Ta2MoIr [Fm-3m] (on the lattice of Ta2NbIr) was studied in DFT (r2SCAN), where its min. optical phonon freq. at Γ (imag. as negative) equals 125.7 cm^-1.
Within r2SCAN+SOC, orthorhombic KIn2 [Imma, #74] is found to have an average volume per atom of 32 A^3/atom.